Relaxed structures from a DFT study of the reaction SiH2Cl2 → SiH2Cl* + Cl* (dissociative adsorption) on bare Cu(100)

They can include metastable forms and reference structures, such as a clean host or a free molecule. Learned potentials proposed many of the starting structures, and made any amorphous part.

A slab (Cl2Cu64H2Si), relaxed in r2SCAN+rVV10 with the first 32 atoms held:
69
Lattice="10.07 0 0 0 10.07 0 0 0 22.5" pbc="T T F"
Cu 1.259 1.259 6
Cu 3.776 1.259 6
Cu 6.294 1.259 6
Cu 8.811 1.259 6
Cu 1.259 3.776 6
Cu 3.776 3.776 6
Cu 6.294 3.776 6
Cu 8.811 3.776 6
Cu 1.259 6.294 6
Cu 3.776 6.294 6
Cu 6.294 6.294 6
Cu 8.811 6.294 6
Cu 1.259 8.811 6
Cu 3.776 8.811 6
Cu 6.294 8.811 6
Cu 8.811 8.811 6
Cu 0 0 7.78
Cu 2.518 0 7.78
Cu 5.035 0 7.78
Cu 7.552 0 7.78
Cu 0 2.518 7.78
Cu 2.518 2.518 7.78
Cu 5.035 2.518 7.78
Cu 7.552 2.518 7.78
Cu 0 5.035 7.78
Cu 2.518 5.035 7.78
Cu 5.035 5.035 7.78
Cu 7.552 5.035 7.78
Cu 0 7.552 7.78
Cu 2.518 7.552 7.78
Cu 5.035 7.552 7.78
Cu 7.552 7.552 7.78
Cu 1.265 1.265 9.577
Cu 3.771 1.268 9.581
Cu 6.29 1.258 9.574
Cu 8.814 1.256 9.57
Cu 1.276 3.776 9.601
Cu 3.762 3.776 9.605
Cu 6.288 3.776 9.569
Cu 8.813 3.776 9.563
Cu 1.266 6.286 9.579
Cu 3.771 6.284 9.581
Cu 6.291 6.295 9.573
Cu 8.815 6.297 9.57
Cu 1.262 8.811 9.573
Cu 3.775 8.812 9.572
Cu 6.297 8.812 9.572
Cu 8.811 8.811 9.575
Cu 0.005 0.001 11.3
Cu 7.553 0.004 11.307
Cu 5.068 2.513 11.321
Cu 7.556 2.521 11.299
Cu 10.037 2.519 11.309
Cu 5.069 5.043 11.318
Cu 7.557 5.032 11.299
Cu 10.039 5.033 11.309
Cu 7.553 7.549 11.307
Cu 0.005 7.551 11.301
Cu 2.519 7.563 11.317
Cu 5.034 7.558 11.3
Cu 2.519 10.059 11.318
Cu 5.034 10.065 11.3
Cu 2.498 2.484 11.396
Cu 2.502 5.067 11.4
H 2.618 2.121 12.961
H 2.632 5.406 12.976
Si 2.677 3.766 13.29
Cl 4.549 3.751 14.21
Cl 1.219 3.765 14.742

A slab (Cl2Cu64H2Si), relaxed in r2SCAN+rVV10 with the first 32 atoms held:
69
Lattice="10.07 0 0 0 10.07 0 0 0 22.5" pbc="T T F"
Cu 1.259 1.259 6
Cu 3.776 1.259 6
Cu 6.294 1.259 6
Cu 8.811 1.259 6
Cu 1.259 3.776 6
Cu 3.776 3.776 6
Cu 6.294 3.776 6
Cu 8.811 3.776 6
Cu 1.259 6.294 6
Cu 3.776 6.294 6
Cu 6.294 6.294 6
Cu 8.811 6.294 6
Cu 1.259 8.811 6
Cu 3.776 8.811 6
Cu 6.294 8.811 6
Cu 8.811 8.811 6
Cu 0 0 7.78
Cu 2.518 0 7.78
Cu 5.035 0 7.78
Cu 7.552 0 7.78
Cu 0 2.518 7.78
Cu 2.518 2.518 7.78
Cu 5.035 2.518 7.78
Cu 7.552 2.518 7.78
Cu 0 5.035 7.78
Cu 2.518 5.035 7.78
Cu 5.035 5.035 7.78
Cu 7.552 5.035 7.78
Cu 0 7.552 7.78
Cu 2.518 7.552 7.78
Cu 5.035 7.552 7.78
Cu 7.552 7.552 7.78
Cu 1.246 1.246 9.565
Cu 3.774 1.265 9.566
Cu 6.263 1.291 9.598
Cu 8.792 1.255 9.57
Cu 1.265 3.774 9.565
Cu 3.791 3.791 9.607
Cu 6.276 3.787 9.596
Cu 8.808 3.773 9.569
Cu 1.29 6.263 9.598
Cu 3.787 6.276 9.596
Cu 6.301 6.301 9.569
Cu 8.829 6.298 9.563
Cu 1.255 8.793 9.57
Cu 3.772 8.808 9.569
Cu 6.298 8.829 9.564
Cu 8.814 8.814 9.576
Cu 5.026 0.014 11.31
Cu 7.545 0.002 11.307
Cu 2.461 2.461 11.305
Cu 7.53 2.523 11.314
Cu 10.039 2.515 11.293
Cu 0.014 5.027 11.31
Cu 7.615 5.04 11.294
Cu 0.002 7.545 11.306
Cu 2.523 7.53 11.315
Cu 5.039 7.615 11.294
Cu 7.554 7.554 11.291
Cu 2.515 10.039 11.293
Cu 10.069 10.069 11.302
Cu 4.983 2.522 11.428
Cu 2.523 4.983 11.428
Cu 5.137 5.137 11.391
H 4.98 2.569 13.03
Si 3.719 3.72 13.039
H 2.571 4.984 13.029
Cl 5.139 5.143 13.853
Cl 2.773 2.778 14.627

A slab (Cl2Cu64H2Si), relaxed in r2SCAN+rVV10 with the first 32 atoms held:
69
Lattice="10.07 0 0 0 10.07 0 0 0 22.5" pbc="T T F"
Cu 1.259 1.259 6
Cu 3.776 1.259 6
Cu 6.294 1.259 6
Cu 8.811 1.259 6
Cu 1.259 3.776 6
Cu 3.776 3.776 6
Cu 6.294 3.776 6
Cu 8.811 3.776 6
Cu 1.259 6.294 6
Cu 3.776 6.294 6
Cu 6.294 6.294 6
Cu 8.811 6.294 6
Cu 1.259 8.811 6
Cu 3.776 8.811 6
Cu 6.294 8.811 6
Cu 8.811 8.811 6
Cu 0 0 7.78
Cu 2.518 0 7.78
Cu 5.035 0 7.78
Cu 7.552 0 7.78
Cu 0 2.518 7.78
Cu 2.518 2.518 7.78
Cu 5.035 2.518 7.78
Cu 7.552 2.518 7.78
Cu 0 5.035 7.78
Cu 2.518 5.035 7.78
Cu 5.035 5.035 7.78
Cu 7.552 5.035 7.78
Cu 0 7.552 7.78
Cu 2.518 7.552 7.78
Cu 5.035 7.552 7.78
Cu 7.552 7.552 7.78
Cu 1.262 1.262 9.574
Cu 3.782 1.264 9.602
Cu 6.285 1.258 9.588
Cu 8.811 1.256 9.566
Cu 1.262 3.774 9.579
Cu 3.776 3.767 9.588
Cu 6.292 3.775 9.574
Cu 8.813 3.782 9.568
Cu 1.255 6.293 9.572
Cu 3.774 6.293 9.566
Cu 6.299 6.295 9.568
Cu 8.813 6.295 9.575
Cu 1.255 8.808 9.571
Cu 3.779 8.813 9.575
Cu 6.291 8.815 9.58
Cu 8.81 8.807 9.572
Cu 7.563 0.002 11.303
Cu 10.068 0.001 11.305
Cu 2.5 2.514 11.339
Cu 5.055 2.537 11.348
Cu 7.57 2.519 11.299
Cu 10.058 2.516 11.3
Cu 0 5.033 11.309
Cu 2.52 5.044 11.304
Cu 7.552 5.034 11.305
Cu 5.036 5.051 11.3
Cu 2.518 7.55 11.305
Cu 5.034 7.539 11.301
Cu 0.001 7.553 11.312
Cu 7.55 7.553 11.31
Cu 2.503 10.056 11.297
Cu 5.032 10.053 11.34
H 5.264 2.746 13.224
Cl 4.945 0.03 14.208
Cl 2.555 2.399 14.215
Si 4.567 2.039 14.358
H 5.017 2.489 15.688

A slab (Cl2Cu64H2Si), relaxed in r2SCAN+rVV10 with the first 32 atoms held:
69
Lattice="10.07 0 0 0 10.07 0 0 0 22.5" pbc="T T F"
Cu 1.259 1.259 6
Cu 3.776 1.259 6
Cu 6.294 1.259 6
Cu 8.811 1.259 6
Cu 1.259 3.776 6
Cu 3.776 3.776 6
Cu 6.294 3.776 6
Cu 8.811 3.776 6
Cu 1.259 6.294 6
Cu 3.776 6.294 6
Cu 6.294 6.294 6
Cu 8.811 6.294 6
Cu 1.259 8.811 6
Cu 3.776 8.811 6
Cu 6.294 8.811 6
Cu 8.811 8.811 6
Cu 0 0 7.78
Cu 2.518 0 7.78
Cu 5.035 0 7.78
Cu 7.552 0 7.78
Cu 0 2.518 7.78
Cu 2.518 2.518 7.78
Cu 5.035 2.518 7.78
Cu 7.552 2.518 7.78
Cu 0 5.035 7.78
Cu 2.518 5.035 7.78
Cu 5.035 5.035 7.78
Cu 7.552 5.035 7.78
Cu 0 7.552 7.78
Cu 2.518 7.552 7.78
Cu 5.035 7.552 7.78
Cu 7.552 7.552 7.78
Cu 3.777 6.294 9.545
Cu 1.298 1.259 9.576
Cu 3.764 1.259 9.627
Cu 6.288 1.259 9.551
Cu 8.788 1.259 9.557
Cu 1.26 3.771 9.569
Cu 3.779 3.752 9.596
Cu 6.297 3.766 9.575
Cu 8.807 3.752 9.6
Cu 1.251 6.294 9.568
Cu 6.297 6.294 9.563
Cu 8.814 6.294 9.562
Cu 1.26 8.817 9.568
Cu 3.779 8.835 9.596
Cu 6.297 8.822 9.576
Cu 8.807 8.837 9.6
Cu 10.061 0.028 11.335
Cu 10.062 2.49 11.336
Cu 0 5.027 11.298
Cu 7.55 5.049 11.3
Cu 2.52 5.075 11.296
Cu 5.031 5.052 11.289
Cu 2.52 7.512 11.295
Cu 5.03 7.535 11.29
Cu 7.55 7.539 11.3
Cu -0.001 7.561 11.299
Cu 7.578 2.545 11.361
Cu 2.53 2.631 11.412
Cu 5.032 2.559 11.36
Cu 2.53 9.955 11.41
Cu 5.031 10.028 11.361
Cu 7.578 10.044 11.362
Si 1.318 1.256 12.921
Cl 6.244 1.257 13.003
H 2.443 0.101 13.059
H 2.436 2.417 13.063
Cl 0.569 1.248 14.849

A slab (Cl2Cu64H2Si), relaxed in r2SCAN+rVV10 with the first 32 atoms held:
69
Lattice="10.07 0 0 0 10.07 0 0 0 22.5" pbc="T T F"
Cu 1.259 1.259 6
Cu 3.776 1.259 6
Cu 6.294 1.259 6
Cu 8.811 1.259 6
Cu 1.259 3.776 6
Cu 3.776 3.776 6
Cu 6.294 3.776 6
Cu 8.811 3.776 6
Cu 1.259 6.294 6
Cu 3.776 6.294 6
Cu 6.294 6.294 6
Cu 8.811 6.294 6
Cu 1.259 8.811 6
Cu 3.776 8.811 6
Cu 6.294 8.811 6
Cu 8.811 8.811 6
Cu 0 0 7.78
Cu 2.518 0 7.78
Cu 5.035 0 7.78
Cu 7.552 0 7.78
Cu 0 2.518 7.78
Cu 2.518 2.518 7.78
Cu 5.035 2.518 7.78
Cu 7.552 2.518 7.78
Cu 0 5.035 7.78
Cu 2.518 5.035 7.78
Cu 5.035 5.035 7.78
Cu 7.552 5.035 7.78
Cu 0 7.552 7.78
Cu 2.518 7.552 7.78
Cu 5.035 7.552 7.78
Cu 7.552 7.552 7.78
Cu 6.29 1.258 9.548
Cu 3.777 6.299 9.549
Cu 1.269 1.266 9.56
Cu 3.768 1.263 9.604
Cu 8.808 1.262 9.589
Cu 8.816 3.745 9.604
Cu 1.263 3.762 9.576
Cu 3.784 3.754 9.597
Cu 6.3 3.768 9.57
Cu 1.258 6.292 9.567
Cu 6.295 6.293 9.564
Cu 8.814 6.292 9.557
Cu 1.264 8.818 9.568
Cu 3.772 8.843 9.603
Cu 6.29 8.821 9.575
Cu 8.796 8.823 9.579
Cu 7.555 5.045 11.298
Cu 10.065 5.048 11.296
Cu 2.529 5.068 11.294
Cu 5.035 5.052 11.293
Cu 0.002 7.536 11.304
Cu 2.517 7.543 11.304
Cu 5.031 7.536 11.295
Cu 7.557 7.541 11.296
Cu 10.024 10.01 11.326
Cu 7.575 2.544 11.361
Cu 10.058 2.527 11.399
Cu 2.553 2.582 11.398
Cu 5.046 2.567 11.355
Cu 2.508 10.026 11.407
Cu 5.02 10.024 11.358
Cu 7.558 10.042 11.36
H 1.107 2.676 12.718
H 2.668 1.012 12.759
Si 1.046 1.042 12.946
Cl 6.2 1.241 13.008
Cl 0.848 0.901 14.99

A slab (Cl2Cu64H2Si), relaxed in r2SCAN+rVV10 with the first 32 atoms held:
69
Lattice="10.07 0 0 0 10.07 0 0 0 22.5" pbc="T T F"
Cu 1.259 1.259 6
Cu 3.776 1.259 6
Cu 6.294 1.259 6
Cu 8.811 1.259 6
Cu 1.259 3.776 6
Cu 3.776 3.776 6
Cu 6.294 3.776 6
Cu 8.811 3.776 6
Cu 1.259 6.294 6
Cu 3.776 6.294 6
Cu 6.294 6.294 6
Cu 8.811 6.294 6
Cu 1.259 8.811 6
Cu 3.776 8.811 6
Cu 6.294 8.811 6
Cu 8.811 8.811 6
Cu 0 0 7.78
Cu 2.518 0 7.78
Cu 5.035 0 7.78
Cu 7.552 0 7.78
Cu 0 2.518 7.78
Cu 2.518 2.518 7.78
Cu 5.035 2.518 7.78
Cu 7.552 2.518 7.78
Cu 0 5.035 7.78
Cu 2.518 5.035 7.78
Cu 5.035 5.035 7.78
Cu 7.552 5.035 7.78
Cu 0 7.552 7.78
Cu 2.518 7.552 7.78
Cu 5.035 7.552 7.78
Cu 7.552 7.552 7.78
Cu 8.811 8.808 9.546
Cu 3.767 1.232 9.604
Cu 6.284 1.246 9.57
Cu 1.273 1.278 9.593
Cu 8.83 1.284 9.576
Cu 1.263 3.773 9.567
Cu 3.76 3.778 9.557
Cu 6.275 3.759 9.572
Cu 8.82 3.783 9.582
Cu 1.252 6.282 9.576
Cu 3.759 6.282 9.58
Cu 6.292 6.292 9.556
Cu 8.821 6.28 9.592
Cu 1.276 8.832 9.57
Cu 3.787 8.836 9.608
Cu 6.292 8.815 9.583
Cu 7.615 0.008 11.295
Cu 7.524 2.516 11.291
Cu 5.033 5.021 11.298
Cu 7.514 5.032 11.297
Cu 5.035 7.506 11.302
Cu 0.006 7.587 11.288
Cu 2.514 7.552 11.293
Cu 7.554 7.556 11.296
Cu 10.048 10.062 11.292
Cu 2.57 2.535 11.388
Cu 5.02 2.525 11.35
Cu 10.042 2.488 11.362
Cu 2.543 5.07 11.359
Cu 10.021 5.085 11.37
Cu 2.427 10.037 11.42
Cu 5.171 10.006 11.412
Si 3.855 1.163 12.939
Cl 1.134 3.842 13.015
H 2.616 0.139 13.079
H 4.942 10.051 13.061
Cl 3.92 1.9 14.869

A slab (Cl2Cu64H2Si), relaxed in r2SCAN+rVV10 with the first 32 atoms held:
69
Lattice="10.07 0 0 0 10.07 0 0 0 22.5" pbc="T T F"
Cu 1.259 1.259 6
Cu 3.776 1.259 6
Cu 6.294 1.259 6
Cu 8.811 1.259 6
Cu 1.259 3.776 6
Cu 3.776 3.776 6
Cu 6.294 3.776 6
Cu 8.811 3.776 6
Cu 1.259 6.294 6
Cu 3.776 6.294 6
Cu 6.294 6.294 6
Cu 8.811 6.294 6
Cu 1.259 8.811 6
Cu 3.776 8.811 6
Cu 6.294 8.811 6
Cu 8.811 8.811 6
Cu 0 0 7.78
Cu 2.518 0 7.78
Cu 5.035 0 7.78
Cu 7.552 0 7.78
Cu 0 2.518 7.78
Cu 2.518 2.518 7.78
Cu 5.035 2.518 7.78
Cu 7.552 2.518 7.78
Cu 0 5.035 7.78
Cu 2.518 5.035 7.78
Cu 5.035 5.035 7.78
Cu 7.552 5.035 7.78
Cu 0 7.552 7.78
Cu 2.518 7.552 7.78
Cu 5.035 7.552 7.78
Cu 7.552 7.552 7.78
Cu 1.257 3.772 9.548
Cu 1.264 1.27 9.579
Cu 3.77 1.276 9.583
Cu 6.296 1.257 9.552
Cu 8.812 1.285 9.603
Cu 3.771 3.78 9.587
Cu 6.296 3.794 9.578
Cu 8.806 3.773 9.599
Cu 1.261 6.289 9.566
Cu 3.776 6.267 9.598
Cu 6.289 6.273 9.599
Cu 8.816 6.275 9.59
Cu 1.26 8.815 9.557
Cu 3.781 8.81 9.558
Cu 6.294 8.808 9.569
Cu 8.808 8.815 9.555
Cu 5.046 2.457 11.325
Cu 0.001 5.079 11.34
Cu 2.507 5.067 11.344
Cu 0.003 7.57 11.286
Cu 2.517 7.567 11.29
Cu 5.034 7.568 11.303
Cu 7.556 7.573 11.298
Cu 0.002 10.05 11.295
Cu 2.523 10.057 11.295
Cu 5.036 10.053 11.305
Cu 7.55 10.068 11.303
Cu 2.552 2.49 11.367
Cu 7.512 2.492 11.361
Cu 10.048 2.475 11.353
Cu 4.999 5.068 11.415
Cu 7.582 5.071 11.366
Cl 1.197 3.751 13.007
H 5.035 5.105 13.116
Si 5.553 3.596 13.193
Cl 7.598 4.053 13.739
H 4.984 3.213 14.512
